Simulation summary

Sr₅N₂Se₂ (space group #12)
functional: DFT (LDA)
E_f: -1.54 eV/atom

HfTiNi (space group #62)
functional: AM05
remark: doubtful: it includes the strain energy of another functional's geometry
E_f: -0.31 eV/atom

K₃Na₂I₅ (space group #71)
functional: DFT (r2SCAN)
E_f: -1.72 eV/atom

TiTa2Ge3Si3 (space group C2)
functional: DFT (r2SCAN)
E_f: -0.36 eV/atom

PdNi3GeSi (space group P3m1)
functional: r2SCAN+rVV10
remark: doubtful: it includes the strain energy of another functional's geometry
E_f: -0.37 eV/atom

Au₃Ag₂In₂ (space group #12)
functional: PET-MAD-S 1.6 (machine-learned potential)
E_f: -0.10 eV/atom

MgSc7Rh2Ag6 (space group I4mm)
functional: DFT-PBEsol
E_f: -0.44 eV/atom

Co₁₂Ni₃Pd (space group #187)
functional: optPBE-vdW
remark: doubtful: it includes the strain energy of another functional's geometry
E_f: 0.04 eV/atom

potassium tin tribromide (space group #63)
functional: PET-OMAD-S (machine-learned potential)
E_f: -1.29 eV/atom

Rb₂MgCdF₆ (space group #225)
functional: r2SCAN+D3(BJ)-ATM
E_f: -3.17 eV/atom

SrZnGa (space group #194)
functional: mBEEF
remark: doubtful: it includes the strain energy of another functional's geometry
E_f: -0.38 eV/atom

MgSc₃Pd₂ (space group #123)
functional: DFT (r2SCAN)
E_f: -0.63 eV/atom

AlGa₃PAs₂Sb (space group #1)
functional: DFT-PBEsol
E_f: -0.28 eV/atom

Cu₂Au₇ (space group #162)
functional: hybrid DFT (HSE06)
remark: doubtful: it includes the strain energy of another functional's geometry
E_f: -0.03 eV/atom

CuTe₂Se₂ (space group #15)
functional: mBEEF
remark: doubtful: it includes the strain energy of another functional's geometry
E_f: 0.03 eV/atom

RhGa₄ (space group #114)
functional: hybrid DFT (HSE06)
remark: doubtful: it includes the strain energy of another functional's geometry
E_f: -0.39 eV/atom

Sr2RuCuZn6 (space group C2/m)
functional: DFT (LDA)
remark: doubtful: it includes the strain energy of another functional's geometry
E_f: -0.10 eV/atom

Sn₂TeS₆ (space group #162)
functional: r2SCAN+D3(BJ)
E_f: -0.39 eV/atom

Ru₂Co₇Cu₇ (space group #156)
functional: DFT (r2SCAN)
E_f: 0.12 eV/atom

La3RhAl3Ge2 (space group P-62m)
functional: DFT-PBEsol
E_f: -0.80 eV/atom

Bi₂S₂Te (space group #166), nanosheet, 1-layer slab
functional: rVV10
E_f: -0.27 eV/atom

Pt₂Sn₃ (space group #167)
functional: hybrid DFT (HSE06)
remark: doubtful: it includes the strain energy of another functional's geometry
E_f: -0.54 eV/atom

Mo₂S₂SeTe (space group #6)
functional: r2SCAN+D3(BJ)
E_f: -0.78 eV/atom

W₅Mo (space group #12)
functional: PET-OMAD-S (machine-learned potential)
E_f: 0.00 eV/atom

V₄MoSn (space group #38)
functional: AM05
remark: doubtful: it includes the strain energy of another functional's geometry
E_f: -0.05 eV/atom

Ir3ZnGa2 (space group P4/mmm)
functional: PET-MAD-S 1.6 (machine-learned potential)
E_f: -0.41 eV/atom

MgPt₅Zn₄ (space group #123)
functional: DFT (r2SCAN)
E_f: -0.69 eV/atom

Ba₃SrCu₄O₆ (space group #1)
functional: hybrid DFT (HSE06)
E_f: -1.79 eV/atom

MnAuSe₄ (space group #10)
functional: MS0
remark: doubtful: it includes the strain energy of another functional's geometry
E_f: -0.28 eV/atom

ZrSnSe₄ (space group #31), nanosheet, 1-layer slab
functional: r2SCAN+D3(BJ)
E_f: -0.86 eV/atom

Fe₅Rh (space group #12)
functional: DFT (r2SCAN)
E_f: -0.11 eV/atom

Sc₁₀Ag₈SnSi (space group #139)
functional: vdW-DF3-opt2
remark: doubtful: it includes the strain energy of another functional's geometry
E_f: -0.37 eV/atom